We ran DFT-PBEsol on AgLaCu (P4/nmm, No. 129) and found that its resistivity–mean free path product in the basal plane is 9.385 10⁻¹⁶ Ω m², its Voigt-Reuss-Hill Poisson ratio ν_VRH is 0.357, its longitudinal wave velocity of the polycrystalline aggregate is 3.207 km/s, its transverse sound velocity vt of the polycrystalline aggregate is 1.510 km/s and its Debye temperature (elastic) is 181.8 K.
We ran vdW-DF2 on chalcopyrite ZnGeP2 (I-42d) (+1% biaxial strain in the (110) plane) and found that its lowest q = 0 optical phonon frequency ν_opt (minus sign if imaginary) is 91.22 cm^-1.
When Mg₂HfIn (P4/mmm, No. 123) is calculated with hybrid DFT (HSE06), the formation energy per atom is -0.12 eV atom⁻¹.
When Ge₃C (P6₃mc, No. 186) is calculated with GFN1-xTB (tight binding) (remark: without LO-TO splitting), the maximum zone-center phonon frequency (no LO-TO splitting) is 519 cm^-1.
When Hf₃Ti₃Mo₂Ga₄ (C2/m, No. 12) is calculated with optB88-vdW, the electronic density of states near the Fermi level (within about 0.4 eV) is 0.544 states/eV per atom.
When Y₆AlGaSe₄ (C2/m, No. 12) ((001) in-plane biaxial strain of +1.5%) is calculated with DFT (r2SCAN), the mean atomic volume is 25.3 Å3/atom.
We ran DFT-PBEsol on Ba₄AuZn (P4/mmm, No. 123) and found that its electronic density of states near the Fermi level (within about 0.2 eV) is 1.086 states/eV per atom, its shear modulus (VRH average) is 10.93 GPa, its modulus of elasticity (Hill average) is 27.33 GPa, its C11 is 41.35 GPa, its C12 is 12.09 GPa and its C13 is 8.90 GPa.
When Y₁₀CuAu (I4/mmm, No. 139) is calculated with PET-OMat-S (machine-learned potential), the bulk elastic modulus is 41 GPa.